Computed values

## a-InGaZnO4 at a low density of 4.75 g/cm³, Zn atom (bonded to 4 O; 2.88 Å from the defect) at interstitial H (charge -1; as H on metal; nearest metals In at 1.9 Å, In at 2.1 Å, In at 2.8 Å, In at 2.8 Å and Zn at 2.9 Å)
DFT-r2SCAN results
remark: such values missed their lab check; a learned potential made the glass; the structure isn't a minimum in HSE06; usually not the lowest form at this charge
⁶⁷Zn quadrupole coupling constant (C_Q): 29.1 MHz
electric-field-gradient (EFG) asymmetry η: 0.35